Calculated properties

LaYB<sub>4</sub> (P6/mmm) / DFT-r2SCAN / atomic volume: 13.0 A^3/atom
RbCaAs (P4/nmm) / r²SCAN+rVV10 / shear elastic modulus: 12 GPa / Young modulus: 31 GPa
CuAlI<sub>4</sub> (I-4) / r²SCAN+rVV10 / crystallographic density D<sub>x</sub>: 4.68 g/cm^3 / energy above the lowest-energy combination of other phases: -24 meV per atom / energy of cohesion: 2.86 eV/atom
NaHP2O6 (C2) / DFT-r2SCAN / calculated minimum direct band gap: 6.18 eV
EuIBr (Pnma) / r²SCAN+rVV10 / crystallographic density D<sub>x</sub>: 6.22 g/cm^3 / energy above the lowest-energy combination of other phases: -31 meV per atom / energy of cohesion: 3.90 eV/atom
Na<sub>2</sub>HgO<sub>2</sub> (I4/mmm) / DFT-r2SCAN / crystallographic density D<sub>x</sub>: 6.06 g/cm^3 / energy of cohesion: 2.87 eV/atom
Ti<sub>4</sub>Ni<sub>3</sub>Rh (Im-3m) / DFT-r2SCAN / atomic volume: 13.8 A^3/atom
YFe2Rh3Sb3 (Imm2) / DFT-r2SCAN / largest atom-resolved magnetic moment: 3.36 Bohr magnetons / J<sub>s</sub>: 0.46 T / absolute DOS spin polarization at E<sub>F</sub>: 100 % / lowest energy among non-FM spin configurations, referenced to FM: 53 meV per magnetic atom